DFT results

We ran HSE06 with spin-orbit coupling where it matters, over all directions on AgAlSnSe₄ (I-4, #82) and found that its electron effective mass m* is 0.22 m₀.
When 2H-gallium(III) phosphide is calculated with r2SCAN, without spin-orbit coupling, over all directions, the electron effective mass m* is 0.25 m₀. In experiments on GaP (F-43m), the electron mass is 0.25 m_e (n-type, cyclotron mass, B along [100], pulsed-field cyclotron resonance).